| formula | space group | system | functional | theoretical VBM–CBM gap [eV] |
|---|---|---|---|---|
| InRu2W | Fm-3m | on the lattice of WRu2Al | DFT (PBEsol) | 0.0 |
| antifluorite K2Te | - | - | GW (G0W0 from PBE) | 3.6 |